Computed values

HSE12s gives the (010) surface of Zr2Ru3PdSi3 [Amm2] (16.3 Å film) a workfunction of 3.73 eV.
r²SCAN predicts that Br_Te (site 6 of 7) in CdHg6Te7 [Cm, monoclinic] (1 in 21) has a lattice constant a of 8.118 Å, a lattice parameter b of 4.687 Å, a c-axis length of 26.48 Å, an average of the 4 shortest interatomic distances from the doping site of 3.116 Å and a change in average atomic volume of 0.867 %.
r²SCAN gives As_P (site 3 of 3) in GeLa2Ni4P3 [Cmm2, orthorhombic] (1 in 9) a lattice constant a of 5.727 Å, a lattice parameter b of 5.735 Å, a c-axis length of 9.777 Å, an average of the 5 shortest interatomic distances from the doping site of 2.473 Å and a change in average atomic volume of 0.831 %.
HSE06 predicts that Li2MgO4Ti(100) [I-4m2, tetragonal] (10.1 Å film) has a specific surface energy of 0.74 J/m^2.